DFT results

[r²SCAN] Y2Ni3CuP4 in No. 115: volume per atom = 14.4 Å³/atom
[r²SCAN] MnZn6Ga2 in No. 12: d ln M/d ln V = 0.80, bulk modulus = 82.3 GPa
[r²SCAN+rVV10] K2CuBr3 in No. 62: number of 3p electrons per potassium atom in filled states = 6.0, normalized first moment of the occupied K 3p projected density of states about the VBM = -13.57 eV, number of 3d electrons per copper atom in filled states = 9.9, normalized first moment of the occupied Cu 3d projected density of states about the VBM = -0.65 eV, number of 4p electrons per bromine atom in filled states = 5.7, normalized first moment of the occupied Br 4p projected density of states about the VBM = -3.13 eV
[r²SCAN+rVV10] C9H11ClN4 in No. 2: electron DOS mass m_de = 9.9 m0, conduction-band effective DOS at 300 K = 7.8e+20 cm^-3, energy distance from the lowest conduction band to the next = 0.22 eV, m_h* = 13 m0, density of states effective mass of holes = 11 m0, 300 K effective density of valence-band states N_V = 9.2e+20 cm^-3
[r²SCAN] Cu4Zn3Ga2 in No. 166 (remark: metallic, and in good metals electrons carry most of the heat): κ_e (Wiedemann–Franz, 300 K) = 100 W/m·K, Pugh's ratio B/G = 3.19, longitudinal acoustic velocity = 4.48 km s⁻¹, speed of sound (transverse waves) = 2.11 km s⁻¹, average sound velocity = 2.37 km s⁻¹, Debye temp. = 296 K, lower limit of lattice thermal conductivity = 0.85 W/m·K
[r²SCAN+rVV10] SrAsSe2F in P4/nmm: principal EFG component V_zz at the Sr site = 1.35 ×10²¹ V/m², η of the EFG at Sr = 0.00, Sr quadrupolar coupling constant C_Q (absolute value) = 9.93 MHz, highest pure quadrupole resonance frequency of strontium = 1.65 MHz, principal EFG component V_zz at the As site = -8.97 ×10²¹ V/m², η of the EFG at As = 0.00
[r²SCAN+rVV10] TlAuUS3 in Cmcm: CBM effective mass = 3.60 m0
[r²SCAN+U] Sr3Mn2ZrO9 in No. 164: modulus of rigidity = 115 GPa, Young's modulus (Y) = 284 GPa, Poisson's ratio = 0.23, density = 5.64 g/cc, bulk modulus = 177 GPa, universal anisotropy = 0.02
[r²SCAN] gadolinium orthoborate in No. 15: calculated minimum direct band gap = 4.90 eV
[r²SCAN+rVV10] C6H7BrO4 in No. 2: 24 component of the elastic stiffness tensor in Voigt notation = 1.6 GPa, 25 component of the elastic stiffness tensor in Voigt notation = 1.5 GPa, 26 component of the elastic stiffness tensor in Voigt notation = 1.6 GPa, 34 component of the elastic stiffness tensor in Voigt notation = -0.3 GPa, 35 component of the elastic stiffness tensor in Voigt notation = -1.2 GPa, 36 component of the elastic stiffness tensor in Voigt notation = 1.2 GPa
[r²SCAN+rVV10 shifted to the HSE06 gap] Pd(AsF6)2 in No. 2: photon energy at which the direct absorption coefficient reaches 1 μm⁻¹ = 4.35 eV, calculated blueshift of the absorption onset from the bandgap = 0.05 eV, photon energy at which the direct absorption coefficient reaches 10 μm⁻¹ = 5.70 eV, optical absorption coefficient for vertical transitions at a wavelength of 589 nm = 0.00 per μm, ideal solar cell efficiency for a 0.5 μm thick absorber with direct absorption only = 0.0 %
[r²SCAN] AgAu3InGa in No. 11: Ag 4d projected DOS at the Fermi level (states/eV per Ag atom) = 0.040, Au 5d projected DOS at the Fermi level (states/eV per Au atom) = 0.079, In 5s projected DOS at the Fermi level (states/eV per In atom) = 0.13, In 5p projected DOS at the Fermi level (states/eV per In atom) = 0.32, Ga 4s projected DOS at the Fermi level (states/eV per Ga atom) = 0.12, Ga 4p projected DOS at the Fermi level (states/eV per Ga atom) = 0.29